First-principles data

Compound  Symmetry  System  Functional  Remark  γ<sub>surf</sub> [J/m2]
Zn<sub>3</sub>Ni<sub>4</sub>Mn<sub>2</sub>  C2/m, monoclinic  (100) surface, 11.2 Å film  DFT-PBEsol  -  2.07
CaLaYAg  P4mm  (110) surface, 7.7 Å film  r2SCAN+D3(BJ)-ATM  -  0.83
In<sub>2</sub>Pd  Fddd, orthorhombic  (010) surface, 9.8 Å film  DFT-HSE06  doubtful: it includes the strain energy of another functional's geometry  0.77
Mo2Ru3Ni  P3m1  (11-20) surface, 4.1 Å film  DFT-PBEsol  -  2.99
Mo<sub>4</sub>W<sub>2</sub>Ta  I4mm, tetragonal  (110) surface, 4.5 Å film  DFT-r2SCAN  -  3.11
GaAl2AsSb2  I-4m2  (100) surface, 10.6 Å film  r2SCAN+D3(BJ)-ATM  -  0.77
BiLi<sub>2</sub>CsBr<sub>6</sub>  R-3, rhombohedral  (11-20) surface, 10.4 Å film  DFT-HSE06  -  0.13
CoRh  P4/mmm, tetragonal  (110) surface, 9.2 Å film  BEEF-vdW  -  2.17
wurtzite-derived TiZnN<sub>2</sub>  -  (010) surface, 6.5 Å film  PET-OMAD-S (machine-learned potential)  -  1.73
AgRbS<sub>3</sub>  C2/c, monoclinic  (001) surface, 10.5 Å film  r2SCAN+SOC  doubtful: it includes the strain energy of another functional's geometry  0.14
ZrIrSi  Pnma  (100) surface, 9.8 Å film  HISS+SOC  doubtful: it includes the strain energy of another functional's geometry  2.73
TiLu<sub>2</sub>MgO<sub>6</sub>  R-3, rhombohedral  (11-20) surface, 10.9 Å film  MACE-MPA-0 (machine-learned potential)  -  0.98